Calculated properties

L10 CuNi (space group P4/mmm, no. 123) by PET-OMat-S (machine-learned potential) -> polycrystalline shear modulus in the Voigt-Reuss-Hill approximation 67.62 GPa, Hill-averaged Young's modulus 180.0 GPa, ΔE_mix vs. Fm-3m Ni and Fm-3m Cu 40.28 meV/atom, Hill-averaged Poisson ratio 0.331, longitudinal sound velocity vl (polycrystalline) 5.435 km s⁻¹, shear sound speed (polycrystalline) 2.730 km s⁻¹ [expt.: Cu0.5Ni0.5 (alloy, Fm-3m): Young's modulus = 200 GPa (film, homogeneous annealed foil, (111) texture, in-plane, microtensile test)]
MnFePtNi9 (space group P4mm) by MACE-MPA-0 (machine-learned potential) -> polycrystalline shear modulus in the Voigt-Reuss-Hill approximation 96.47 GPa, Hill-averaged Young's modulus 249.7 GPa, frequency of the highest optical mode at Γ in the computed cell 257.8 1/cm, energy relative to the composition-weighted average of Fe2PtNi9 and Mn2PtNi9 in their P4/mmm forms -1.440 meV/atom